First-principles data

r2SCAN meta-GGA predicts that YAuSi2 (Cmcm) has a reflectance (450 nm) of 54 %, a reflectance (550 nm) of 54 %, a reflectance (633 nm) of 53 % and a reflectance (650 nm) of 54 %.
r2SCAN meta-GGA gives NbMo5 (Cmmm) a reflectance (450 nm) of 60 %, a reflectance (550 nm) of 59 %, a reflectance (633 nm) of 61 % and a reflectance (650 nm) of 61 %.